First-principles data

When TlAgCdS2 in P2/c (on the lattice of KAgCdS2) is calculated with r2SCAN meta-GGA, the ⟨d$_{NN}$⟩ is 2.578 angstrom and the avg. NN distance at the Tl site (6 neighbors) is 3.350 angstrom.